DFT results

ScBi2Sb (space group Cmc21, orthorhombic) by DFT-r2SCAN -> density of states within about 0.2 eV of the Fermi level 0.500 states/eV per atom, shear modulus (Hill average) 21.68 GPa, Young's modulus (Hill average) 57.04 GPa, Poisson's ratio (Hill average) 0.316, longitudinal speed of sound in a polycrystal 3.031 km/s, transverse speed of sound in a polycrystal 1.574 km/s
1T-ZrTe2 (space group P-3m1, trigonal) by DFT (LDA) -> density of states within about 0.2 eV of the Fermi level 0.341 states/eV per atom, mean Fermi velocity 5.565 10⁵ m/s, shear modulus (Hill average) 24.48 GPa, Young's modulus (Hill average) 59.49 GPa, elastic constant C11 82.56 GPa, elastic constant C12 18.36 GPa
Pt2Mo-type VNi2, +3% shear strain between [010] and [100] by DFT (LDA) -> density of states within about 0.2 eV of the Fermi level 0.812 states/eV per atom, mean Fermi velocity 3.678 10⁵ m/s, energy relative to the unstrained cell 4.626 meV/atom, shear stress 4.670 GPa
CoNi2Se4 (space group C2/m), +1% biaxial strain in the (010) plane by DFT-r2SCAN -> density of states within about 0.2 eV of the Fermi level 0.581 states/eV per atom, energy relative to the unstrained cell 1.329 meV/atom, mean in-plane stress, positive in tension 1.409 GPa
UHg2 (space group P6/mmm, hexagonal), +3.6% biaxial strain in the (0001) plane by DFT (LDA) -> density of states within about 0.2 eV of the Fermi level 1.782 states/eV per atom, mean Fermi velocity 1.818 10⁵ m/s, spin polarisation near the Fermi level 58.15 %, largest spin moment on one atom 2.555 μB
NiSnBiSb (space group Pm, monoclinic) by mBEEF -> density of states within about 0.2 eV of the Fermi level 0.509 states/eV per atom
Mo4Nb (space group I4/m, tetragonal) by DFT-PBEsol -> density of states within about 0.2 eV of the Fermi level 0.517 states/eV per atom
NpFe2Si2 (space group I4/mmm, tetragonal), +1.5% biaxial strain in the (001) plane by DFT-PBEsol -> density of states within about 0.2 eV of the Fermi level 2.104 states/eV per atom, spin polarisation near the Fermi level 72.19 %, largest spin moment on one atom 3.101 μB, energy relative to the unstrained cell 5.766 meV/atom, mean in-plane stress, positive in tension 4.479 GPa
Sr2WO4 (space group I4/mmm, tetragonal), +1% biaxial strain in the (100) plane by DFT-PBEsol -> density of states within about 0.2 eV of the Fermi level 0.324 states/eV per atom, energy relative to the unstrained cell 1.716 meV/atom, mean in-plane stress, positive in tension 2.169 GPa
RhCu6 (space group Fmmm, orthorhombic) by DFT-PBEsol -> density of states within about 0.2 eV of the Fermi level 0.514 states/eV per atom
ZrSnSe4 (space group P2/m, monoclinic), on the lattice of ZrPtSe4 by rev-vdW-DF2 -> density of states within about 0.2 eV of the Fermi level 0.159 states/eV per atom
Au2SnSb (space group P4/mmm, tetragonal) by optB88-vdW -> density of states within about 0.2 eV of the Fermi level 0.463 states/eV per atom, mean Fermi velocity 10.92 10⁵ m/s, shear modulus (Hill average) 13.27 GPa, Young's modulus (Hill average) 37.59 GPa, elastic constant C11 98.25 GPa, elastic constant C12 91.55 GPa